cubic As₄Si₃ in P4̄3m, Sn_{As}, 1/16 substitution; DFT (r2SCAN); lattice constant a: 5.360 Å; mean distance from the doped site to its 3 nearest neighbours: 2.606 Å; change in volume per atom: 1.843 %
orthorhombic lead tin selenide Pb₃Sn₂Se₅ in Immm; hybrid DFT (HSE06); lattice constant a: 4.319 Å; lattice constant b: 6.115 Å; lattice constant c: 21.62 Å; density: 7.292 g/cm³; mean distance to the nearest neighbour: 3.029 Å; shortest distance between two atoms: 3.001 Å